First-principles data

## LuIn2GaO6 [R3]
MACE-MPA-0+D3(BJ) (machine-learned potential) results
min. optical phonon freq. at Γ (imag. as negative): 124.2 cm⁻¹

## V2W5N7 [Amm2, no. 38]
PET-MAD-S 1.6 (machine-learned potential) results
min. optical phonon freq. at Γ (imag. as negative): 44.64 cm⁻¹

## TaReAl10 [P312, no. 149]
PET-OMat-S (machine-learned potential) results
min. optical phonon freq. at Γ (imag. as negative): 110.9 cm⁻¹

## ω-columbium
rev-vdW-DF2 results
min. optical phonon freq. at Γ (imag. as negative): -171.6 cm⁻¹

## Ba3ZrSn2O9 [P-3m1, no. 164]
DFT-PBEsol results
min. optical phonon freq. at Γ (imag. as negative): 93.76 cm⁻¹

## SnSi3 [R3m], -1.5% uniaxial strain along [0001]
CHGNet 0.3.0 (machine-learned potential) results
min. optical phonon freq. at Γ (imag. as negative): 70.98 cm⁻¹

## rutile HfO2 [P42/mnm]
PET-OMat-S (machine-learned potential) results
min. optical phonon freq. at Γ (imag. as negative): 94.29 cm⁻¹

## PbTiO3 [P4mm], +2.4% biaxial strain in the (100) plane
DFT (LDA) results
min. optical phonon freq. at Γ (imag. as negative): 46.90 cm⁻¹
one-third of the trace of the high-frequency dielectric tensor: 7.298
direction-averaged n(0): 2.701
experiment: unstrained PbTiO3 (P4mm): electronic permittivity = 6.25, refractive index = 2.668 (ceramic, at 633 nm)

## SnSe2, sheet, +1.2% biaxial strain in its plane
SevenNet-l3i5 (machine-learned potential) results
min. optical phonon freq. at Γ (imag. as negative): 95.08 cm⁻¹

## GaAl6SbAs6 [Imm2, no. 44]
GFN1-xTB (tight binding) results
min. optical phonon freq. at Γ (imag. as negative): -33.82 cm⁻¹

## wurtzite magnesium monoxide
DFT-PBEsol results
min. optical phonon freq. at Γ (imag. as negative): 191.8 cm⁻¹
one-third of the trace of the high-frequency dielectric tensor: 3.010
experiment: MgO (NaCl type, Fm-3m): electronic permittivity = 2.95 (infrared reflectivity oscillator fit)

## sodium tetrachloroindate [R-3m, no. 166]
PET-MAD-S 1.6 (machine-learned potential) results
min. optical phonon freq. at Γ (imag. as negative): -86.59 cm⁻¹

## GaBNSb [R3m, no. 160]
SevenNet-0 (machine-learned potential) results
min. optical phonon freq. at Γ (imag. as negative): 66.07 cm⁻¹

## scandium trichloride [R-3, no. 148]
r2SCAN+rVV10 results
min. optical phonon freq. at Γ (imag. as negative): 85.96 cm⁻¹

## AgV2Sb3 [P-4m2, no. 115]
DFT-PBEsol results
min. optical phonon freq. at Γ (imag. as negative): 76.47 cm⁻¹

## WTiO4 [Cmmm, no. 65]
PET-OMAD-S (machine-learned potential) results
min. optical phonon freq. at Γ (imag. as negative): 106.2 cm⁻¹